Computed values

double perovskite barium magnesium tungstate [Fm-3m] was studied in r²SCAN+D3 (remark: the highest of several), where its Γ-point LO phonon wavenumber equals 711 1/cm.
tetragonal tungsten tetrachloride oxide [I4] was studied in DFT-LDA (remark: the highest of several in any direction), where its Γ-point LO phonon wavenumber equals 882 1/cm.
rock salt cobaltous oxide [Fm-3m] was studied in GGA-PBE (remark: the mean of the levels into which its lower symmetry splits it; the same as its TO mode, since it is a metal in this method), where its Γ-point LO phonon wavenumber equals 339 1/cm. Experiment gives it a zone-centre LO phonon of 542 cm⁻¹ (NaCl structure).
Within revTPSS, YbTe [Fm-3m] (remark: the same as its TO mode, since it is a metal in this method) is found to have a Γ-point LO phonon wavenumber of 128 1/cm. In experiments on it, the zone-centre LO phonon is 145 cm⁻¹ (IR).
NaCl-type argentous fluoride was studied in vdW-DF3-opt2 (remark: the same as its TO mode, since it is a metal in this method), where its Γ-point LO phonon wavenumber equals 186 1/cm. In the lab, AgF (Fm-3m) shows a zone-centre LO phonon of 9.6 THz (NaCl structure).
orthorhombic PdSe2 [Pbca] was studied in B3LYP (remark: it relaxed far from the starting structure; the highest of several in any direction), where its Γ-point LO phonon wavenumber equals 247 1/cm.
chalcopyrite silver gallium disulfide was studied in RPBE (remark: the highest of several in any direction), where its Γ-point LO phonon wavenumber equals 354 1/cm.
Within PBE+D3, xenotime holmium(III) phosphate (remark: the highest of several in any direction) is found to have a Γ-point LO phonon wavenumber of 1154 1/cm.